Calculated properties

At the PBEsol level, MgCd3S2Se2 (R3m) shows an effective mass of electrons of 0.11 m_0.

According to HSE06, La₄CoBiSb (Amm2) has an average DOS within approximately ±0.2 eV of the Fermi level of 0.510 states/eV per atom.

According to PET-MAD-S 1.6 (machine-learned potential), Na₂BaBe₂F₈ (R3̄m) has a stiffness matrix element C44 of 11.28 GPa, a ν_H of 0.351, a polycrystalline longitudinal sound velocity of 4.457 km/s, a transverse acoustic velocity v_T in polycrystalline form of 2.134 km/s and a Θ_D (elastic) of 310.1 K.

According to r²SCAN, V₂NbGa₂ (P4/mbm) has an average DOS within approximately ±0.2 eV of the Fermi level of 0.480 states/eV per atom, a Voigt–Reuss–Hill shear modulus of 78.95 GPa, a Young's modulus (Voigt–Reuss–Hill average) of 205.4 GPa, a stiffness matrix element C11 of 246.3 GPa, a stiffness matrix element C12 of 182.0 GPa and a stiffness matrix element C13 of 109.9 GPa.

According to r²SCAN, Co₃Mo₃Pt₂ (Pmm2) has an average DOS within approximately ±0.2 eV of the Fermi level of 0.747 states/eV per atom, a near-E_F spin polarization of -14.64 % and a maximum local spin moment of 1.568 μB.

According to LDA, AgPbSeF (P4/nmm) (remark: doubtful: it includes the strain energy of another functional's geometry) has an E_f of -1.05 eV atom⁻¹.

At the MACE-MPA-0 (machine-learned potential) level, InGaBi₂ (P3m1) shows a bulk modulus B of 34 GPa.

According to r²SCAN+D3(BJ)-ATM, C9H7N5 (P-1) (at 1.5 GPa) (remark: doubtful) has a directionally averaged hole effective mass (harmonic mean) of 3.326 m_0.

At the MS-B86bl level, ZrAuPb (Pnma) (lattice parameters set to ZrAuSn values) shows an average DOS within approximately ±0.4 eV of the Fermi level of 0.394 states/eV per atom.

At the r²SCAN+D3(BJ) level, C₁₄H₁₄F₂N₂OZn (P1̄) shows an E_f of -0.32 eV atom⁻¹.

At the PET-MAD-S 1.6 (machine-learned potential) level, AuCu3 (P4/nmm) shows a lowest ω_opt(Γ) (< 0 if imaginary) of 52.41 cm-1.

According to r²SCAN, α-B (R-3m) has an effective mass of electrons of 0.64 m_0. Experimentally, B (β-rhombohedral, R-3m) has an electron mass of 4.5 m_e.

According to MACE-MPA-0+D3(BJ) (machine-learned potential), ε-InSe has an atomic volume of 30.2 Å³ per atom.

At the TASK level, KMgBiI₆ (P312) (pressurized to 3 GPa) shows an effective mass of electrons of 0.86 m_0.

At the PET-OMat-S (machine-learned potential) level, Ca₈Ir (Fm3̄m) shows a Voigt–Reuss–Hill shear modulus of 9.01 GPa, a Young's modulus (Voigt–Reuss–Hill average) of 23.20 GPa, a stiffness matrix element C11 of 25.32 GPa, a stiffness matrix element C12 of 14.65 GPa, a stiffness matrix element C44 of 12.79 GPa and a ν_H of 0.288.

According to PBEsol, PbSrInSbO₆ (F4̄3m) (lattice parameters set to PbSrBiSbO₆ values) (remark: doubtful: the gap is so narrow that the bands may be inverted) has a directionally averaged hole effective mass (harmonic mean) of 1.303 m_0.